Computed values

Crystal  Symmetry  Case  Functional  Remark  Result  experimental value
Ca2ZnGe3H2  Pm  +1.6% biaxial strain in the (100) plane  r²SCAN  -  electronic DOS in a window of about ±0.2 eV centered on the Fermi energy 0.017 states/eV per atom  -
zirconium(IV) sulfide (ZrS2)  No. 137  -  vdW-DF-cx  -  effective mass of electrons 0.16 m₀  -
ReMnPt4Ga2  No. 166  -  PBEsol  -  volume per atom 14.7 Å³/atom  -
Ge2Au2Te5  No. 164  14% unlike-species pairs, P-3m1 ordering  r²SCAN  -  calculated energy band gap 0.00 eV  -
LaB2  No. 191  under biaxial strain of +3% in the (11-20) plane, other dimensions fixed  PBEsol  doubtful  energy relative to the unstrained structure 22.44 meV atom⁻¹  -
ilmenite-type manganese metastannate  -  sheared by +0.75% between the [11-20] and [0001] axes  PBEsol  not the ground state; doubtful  electronic DOS in a window of about ±0.2 eV centered on the Fermi energy 0.037 states/eV per atom; degree of spin polarisation around E_F 86.90 %  -
Cd2SeSO8  No. 6  (001)-plane biaxial strain: +2%  HSE06@PBE  -  calculated energy band gap 3.89 eV  -
Cd3ZnTe4  Cm  -3% biaxial strain in the (001) plane  PET-OMAD-S (machine-learned potential)  -  volume per atom 31.7 Å³/atom  -
indium(III) bromide (InBr3)  No. 167  -  revTPSS  -  effective mass of electrons 0.31 m₀  -
Pb2Si3C4Ge  No. 156  -  PBE  doubtful: it includes the strain energy of another functional's geometry  E_form 0.35 eV/atom  -
HfTi3N4  No. 12  (100)-plane biaxial strain: -2.4%  GFN1-xTB (tight binding)  -  energy relative to the unstrained structure 12.62 meV atom⁻¹; mean in-plane stress (negative in compression) -10.11 GPa  -
GdSeO3Cl  No. 62  -  PBE+U  -  volume per atom 20.0 Å³/atom  -
barium yttrium tantalate (Ba2YTaO6)  No. 123  uniaxial strain ε = +2% along [110]  CHGNet 0.3.0 (machine-learned potential)  -  volume per atom 15.9 Å³/atom  -
BiPb2NbO6  No. 38  -  PBEsol  -  volume per atom 16.8 Å³/atom  -
ScInN2  No. 156  -  r²SCAN  -  calculated energy band gap 1.59 eV  -
YNbO4  Cmmm  at 5 GPa  GW (G0W0 from PBE)  -  calculated energy band gap 3.57 eV  YNbO4 (C2/c) at ambient pressure: optical gap 4.3 eV (luminescence excitation spectrum)